DFT results

## KMgMnCl5 (#15)
r2SCAN+U+rVV10 results
separation of the two highest valence bands in the VBM spin channel: 0.00 eV

## FrFe(CO3)2 (#148)
r2SCAN+U results
separation of the two highest valence bands in the VBM spin channel: 0.04 eV

## CaCuTeO5 (C2/c)
r2SCAN meta-GGA results
separation of the two highest valence bands in the VBM spin channel: 0.00 eV

## Ca3La2PuN6 (#12)
r2SCAN meta-GGA results
separation of the two highest valence bands in the VBM spin channel: 0.58 eV

## K2PbMnBr6 (#148)
r2SCAN+U+rVV10 results
separation of the two highest valence bands in the VBM spin channel: 0.15 eV

## YVN2 (#194)
r2SCAN meta-GGA results
separation of the two highest valence bands in the VBM spin channel: 0.00 eV

## Bi6FeTi4O18 (#42)
r2SCAN+U results
separation of the two highest valence bands in the VBM spin channel: 0.62 eV

## Cd2Ga3CrO8 (#166)
r2SCAN+U results
separation of the two highest valence bands in the VBM spin channel: 0.03 eV

## Ca2CoSbO6 (#14)
r2SCAN+U results
separation of the two highest valence bands in the VBM spin channel: 0.01 eV

## Na2Sr3US6 (#12)
r2SCAN+rVV10 results
separation of the two highest valence bands in the VBM spin channel: 0.04 eV

## BaCu2(AsO4)2 (#14)
r2SCAN meta-GGA results
separation of the two highest valence bands in the VBM spin channel: 0.00 eV

## BiMnSe2I (#12)
r2SCAN+rVV10 results
separation of the two highest valence bands in the VBM spin channel: 0.05 eV